Calculated properties

Crystal  Space group  Case  Functional  Remark  Result  observed
monoclinic F2O2Rb  C2/m  (010)-oriented surface, film thickness 6.6 Å  HSE06 hybrid DFT  doubtful: the cells may differ in a second way, such as a distortion that only some of them made, so their differences needn't come from the stated change  WF 6.6 eV  -
monoclinic AlBa2LiS4  P21/m  -  PET-OMat-S (machine-learned potential)  without LO-TO splitting  maximum zone-center phonon frequency (no LO-TO splitting) 447 1/cm  -
cubic InPt7  Fm-3m  cadmium on the indium site (Cd_{In}), site fraction 1/8  SG4  -  density of states within about 0.4 eV of the Fermi energy 1.142 states/eV per atom  -
1T-CrTe2  P-3m1  sheet, 3 layers  DFT-LDA  -  density of states within about 0.2 eV of the Fermi energy 0.610 states/eV per atom; near-EF spin polarization 60.43 %; maximum local spin moment 2.458 μ_B  -
cubic Al3N4Y  Pm-3m  -  HSE06 hybrid DFT  -  electron effective mass 0.32 mₑ  -
tetragonal PdPt3S4  P42/m  iodine on the sulfur site (I_{S}), site fraction 1/16  DFT-LDA  doubtful: it includes the strain energy of another functional's geometry  substitutional energy 2.1 eV  -
monoclinic Ba2CuO8P2  C2/m  (001)-oriented surface, film thickness 19.8 Å  DFT (PBEsol)  not the ground state  maximum local spin moment 0.622 μ_B  -
orthorhombic AsAu2RbS4  I222  (010)-oriented surface, film thickness 11.8 Å  HISS  -  calculated smallest valence-to-conduction band gap at the same k-point 3.095 eV  -
rhombohedral scandium bromide  R-3  2D sheet, 4-layer stack  HSE12  -  conduction band minimum below the vacuum level 3.5 eV  -
orthorhombic Nb3TaW5  Imm2  -  r2SCAN meta-GGA  -  average distance between Ta and its 14 nearest neighbours 2.988 Å  -
tetragonal iron trigallide  P42/mnm  tantalum on the iron site (Ta_{Fe}), site fraction 1/8  BEEF-vdW  doubtful: the moment doesn't fit the electron count, so bands are partly filled on this k-mesh  total spin moment ms of the cell 0.659 μ_B; maximum local spin moment 0.423 μ_B  -
monoclinic BiIr4O12Y  C2/m  -  HSE06 hybrid DFT  doubtful: the cell isn't fully relaxed  calculated bandgap energy 0.0 eV  -
diyttrium carbide electride  -  (11-20)-oriented surface, film thickness 10.7 Å  r2SCAN meta-GGA  -  nearest-neighbor distance averaged over all atoms 2.341 Å; distance between the top and bottom atomic planes of the slab 8.972 Å; shortest interatomic distance 2.285 Å  -
tetragonal zinc oxide  I4cm  (110)-oriented surface, film thickness 4.5 Å  r2SCAN+rVV10  -  calculated bandgap energy 1.6 eV  bulk ZnO (phase not stated): band gap = 3.37 eV (intrinsic ZnO)
trigonal BGa3N2P2  P3m1  -  DFT (PBEsol)  -  ΘD (elastic) 551.4 K  -
Cu2ZnGeTe4  I-42m  In substituting for Ge, 1 in 4  DFT (PBEsol)  -  calculated energy gap between occupied and unoccupied states 0.000 eV  -
monoclinic In3Pt2Y2  C2/m  (001)-oriented surface, film thickness 6.8 Å  DFT (PBEsol)  -  surface energy per unit area 1.1 J/m2  -
Ti6IrCu  Pm-3  -  PBEsol+DMFT  -  largest long-lived d-shell local moment in the paramagnetic state 0.242 μ_B; maximum short-time (τ = 0) d-shell moment 1.654 μ_B; quasiparticle mass enhancement 1.234  -
LiSc2RuO6  P21/c  neutral Li-on-Ru antisite, 40-atom cell  DFT (PBEsol)  not the ground state  total spin moment ms of the cell 5 μ_B; maximum local spin moment 1.003 μ_B  -
cubic CaCu4In  F-43m  zirconium on the calcium site (Zr_{Ca}), site fraction 1/4  TM  -  density of states within about 0.4 eV of the Fermi energy 0.360 states/eV per atom  -
tetragonal GeNb2  I4/mcm  hafnium on the niobium site (Hf_{Nb}), site fraction 1/16  TM  -  density of states within about 0.4 eV of the Fermi energy 0.701 states/eV per atom  -
orthorhombic AuCu3Sn4Sr2  C222  -  r2SCAN meta-GGA  -  density of states within about 0.4 eV of the Fermi energy 0.385 states/eV per atom  -
Na2PtSe2  Cmc21  (100) surface, 3.7 Å film  r2SCAN meta-GGA  -  ionization potential (IP) 4.2 eV  -
trigonal Hf3N6TaZr2  P3m1  neutral missing hafnium atom (v_{Hf}) (site 3 of 3), simulation box of 48 atoms  r2SCAN+rVV10  -  density of states within about 0.4 eV of the Fermi energy 0.234 states/eV per atom  -
cubic CoTi  Pm-3m  vanadium on the titanium site, site fraction 1/16  DFT (PBEsol)  -  length of lattice vector a 2.936 Å; mean dopant-site bond length (CN = 8) 2.558 Å; ΔV_atom/V_atom -0.470 %  -
Mn4PAs3  Pm  -  DFT (PBEsol)  -  magnetic moment per atom 0.8 μ_B/atom  -
Zr10AlSnSb4  I422  -  OFR2  doubtful: it includes the strain energy of another functional's geometry  ΔEf -0.7 eV atom⁻¹  -
tetragonal Au2Ga2Y  I4/mmm  neutral yttrium on the gallium site (Y_{Ga}), simulation box of 25 atoms  r2SCAN meta-GGA  -  density of states within about 0.4 eV of the Fermi energy 0.405 states/eV per atom  -
trigonal C2S2Ti3Zr  P3m1  neutral missing carbon atom (v_{C}) (next to 6 Ti), pure-element reservoirs, 32-atom supercell  SCAN+rVV10  doubtful: it includes the strain energy of another functional's geometry  formation energy E_f 3.2 eV  -
tetragonal Ag8CaMg4Sr  P4/mmm  -  r2SCAN meta-GGA  -  density of states within about 0.4 eV of the Fermi energy 0.349 states/eV per atom; energy relative to the composition-weighted average of CaMg2Ag4 and SrMg2Ag4 in their I4/mmm forms 1.632 meV atom⁻¹  -
Ni5Si2  Cccm  -  DFT (PBEsol)  doubtful: it relaxed to a cell whose proportions differ from the given one's by over 8%  density of states within about 0.4 eV of the Fermi energy 0.609 states/eV per atom  -
1T-vanadium diselenide  P-3m1  lanthanum on the vanadium site (La_{V}), site fraction 1/9  r2SCAN+D3(BJ)  -  length of lattice vector a 3.540 Å; lattice constant c 5.934 Å; mean dopant-site bond length (CN = 6) 2.874 Å; ΔV_atom/V_atom 5.804 %  -